When cyclo[C(CH2CH3)CH2CH2CH2CH2] adsorbed on Ni/Si-terminated NiSi(111) is calculated with rev-vdW-DF2, the shortest C–Si bond length between adsorbate and surface is 1.98 Å and the longest C–C bond in the adsorbed species is 1.55 Å.